First-principles data

Calculations on the (0001) ilmenite-type zinc metastannate surface (space group #148) (9.5 Å thick film) with DFT (PBE) yield an avg. NN distance rNN of 2.002 Å, a vertical distance between the film's topmost and bottommost nuclei of 7.443 Å and a minimum interatomic distance of 1.914 Å.
With DFT (PBE), we obtain for a P_{N} center in hexagonal zirconium nitride (space group #194) (x_P = 25%) a density of states N(E) averaged over approximately EF ± 0.4 eV of 0.248 states/eV per atom.